Simulation summary

| Formula | Case | Theory | Remark | Result |
|---|---|---|---|---|
| ZnTe (F-43m) with As on 6.25% of the Te sites (1.1×10²¹ cm⁻³) | periodic array of neutral dopants, at the undoped r2SCAN+rVV10 lattice, no spin-orbit coupling | TASK on r2SCAN geometries | not checked against measurements | p/N_A 1 |
| InAlP2 (P-4m2) with Zn on 12.5% of the In sites (1.4×10²¹ cm⁻³) | ordered alloy, periodic array of neutral dopants, at the undoped r2SCAN lattice, no spin-orbit coupling | HSE06 on r2SCAN geometries | not checked against measurements | p/N_A 1; calculated E_g (undoped host) 2.265 eV |
| GaP (F-43m) with C on 3.12% of the P sites (7.7×10²⁰ cm⁻³) | periodic array of neutral dopants, at the undoped r2SCAN lattice, no spin-orbit coupling | TASK on r2SCAN geometries | not checked against measurements | p/N_A 1 |
| InSb (F-43m) with C on 3.12% of the Sb sites (4.5×10²⁰ cm⁻³) | periodic array of neutral dopants, at the undoped r2SCAN+rVV10 lattice, no spin-orbit coupling | r²SCAN | not checked against measurements | p/N_A 1 |
| InSb:Be (F-43m, N_Be = 4.5×10²⁰ cm⁻³, 3.12% of In sites) | ordered neutral dopants, r2SCAN+rVV10 lattice parameters of the pristine host, spin-orbit coupling neglected | TASK on r2SCAN geometries | not checked against measurements | p/N_A 1 |